crystal; system; method; remark; result
reaction Ru(PhEt)(chd)* → Ru(PhEt)* + chd* on Ru(10-15) precovered with 1.2 PhEt per nm²; 1.69 nm² cell, PhEt: ethylbenzene, chd: 1,3-cyclohexadiene; r2SCAN+rVV10//rev-vdW-DF2; "the same calculation in rev-vdW-DF2 missed its lab check on clean surfaces' barriers; close to its periodic image, so may depend on the cell's size"; "apparent activation barrier, referenced to the gas-phase reactant -5.39 eV; transition-state energy relative to that on the clean surface, both referenced to the gas phase 0.32 eV"
SiH3Cl(ads) → SiH2Cl(ads) + H(ads) on MoSi2(112) (tetragonal, Si termination, F precoverage 16.9 nm⁻²); 1.24 nm² surface supercell; rev-vdW-DF2; "this method missed its lab check on clean surfaces' barriers; the layer has a lower arrangement that the search missed; the surface itself rearranges; the layer rearranges into a higher form than its reference, and a lower one may exist; may include a further rebuilding of the surface"; apparent activation barrier, referenced to the gas-phase reactant 1.52 eV